DFT results

Calculations on a free-standing (111) slab, 1.08 nm thick, of RhSi (No. 198) (16-atomic-layer slab, asymmetrically terminated, top ending in Rh and truncated 0.81 Å above the next Si layer) with PBEsol on rescaled r2SCAN geometries yield a density of states at the Fermi level of 0.541 states/(eV atom).
With r2SCAN on PBEsol geometries, we obtain for random substitution of titanium by aluminum in TiN (No. 225) (concentration 6% on the titanium sublattice, 2.9 per 100 sites overall) a density of states at the Fermi level of 0.38 states/(eV atom).
With LDA on PBEsol geometries, we obtain for random substitution of tantalum by aluminum in TaC (No. 225) (concentration 12% on the tantalum sublattice, 5.8 per 100 sites overall) a density of states at the Fermi level of 0.28 states/(eV atom).
With PBEsol, we obtain for ZrAl in amorphous form (melt-and-quench method) (remark: a learned potential made the glass) a density of states at the Fermi level of 0.77 states/(eV atom) and an energy above the Cmcm crystal of 0.187 eV/atom.
With r2SCAN on PBEsol geometries, we obtain for random substitution of aluminum by copper in RhAl (No. 221) (concentration 24% on the aluminum sublattice, 11.8 per 100 sites overall) a density of states at the Fermi level of 0.32 states/(eV atom).
Calculations on randomly placed Lu vacancies in Al3Lu (Pm-3m) (5.8 per 100 lattice sites, or 23% of the Lu sites) with LDA on PBEsol geometries yield a density of states at the Fermi level of 0.30 states/(eV atom).
Calculations on a free-standing (111) slab, 0.46 nm thick, of Mo₃Si (No. 223) (7 atomic planes, top and bottom surfaces terminated by silicon) with RPBE on rescaled r2SCAN geometries yield a density of states at the Fermi level of 1.01 states/(eV atom).
With RPBE on rescaled r2SCAN geometries, we obtain for a free-standing (001) slab, 0.64 nm thick, of Al₃Ti (No. 139) (D022 structure, 3 atomic layers, both faces Al-terminated) a density of states at the Fermi level of 0.591 states/(eV atom).
With RPBE on rescaled r2SCAN geometries, we obtain for a free-standing (110) slab, 0.23 nm thick, of Ta (No. 229) (thickness of 1 atomic plane) a density of states at the Fermi level of 1.84 states/(eV atom).
Calculations on PtSi in amorphous form (melt-and-quench method) with LDA on PBEsol geometries (remark: a learned potential made the glass) yield a density of states at the Fermi level of 0.30 states/(eV atom) and an energy above the Pnma crystal of 0.205 eV/atom.
With PBEsol, we obtain for random vacancies on the Ti sublattice of TiSi₂ (No. 70) (concentration 9% on the titanium sublattice, 2.9 per 100 sites overall) a density of states at the Fermi level of 0.38 states/(eV atom).
Calculations on a free-standing (111) slab, 1.84 nm thick, of CoSi₂ (No. 225) (18-atomic-layer slab, Si-terminated on both sides, unrelaxed spacing of 0.77 Å to the subsurface Co layer, ordered N adlayer of 8.2 atoms/nm² on the top surface) with RPBE on rescaled r2SCAN geometries yield a N(EF) per atom of the conductor of 0.400 states/(eV atom).
Calculations on randomly located oxygen interstitial defects (O_i) in Al₃Nb (No. 139) (D0₂₂ structure, 12.0 defects per 100 lattice sites) with PBEsol yield a density of states at the Fermi level of 0.16 states/(eV atom).
Calculations on a free-standing (100) slab, 0.61 nm thick, of Al₃Sc (No. 221) (3 atomic layers, Al-terminated on both sides, ordered N adlayer of 6 atoms/nm² on the top surface) with RPBE on rescaled r2SCAN geometries yield a N(EF) per atom of the conductor of 0.436 states/(eV atom).
With r²SCAN, we obtain for a free-standing 2.41 nm thick (0001) film of WC (P-6m2) (17 atomic layers, both faces W-terminated) a density of states at the Fermi level of 0.159 states/(eV atom).
With LDA on PBEsol geometries, we obtain for random substitution of silicon by germanium in CoSi (No. 198) (concentration 24% on the silicon sublattice, 12.0 per 100 sites overall) a density of states at the Fermi level of 0.19 states/(eV atom).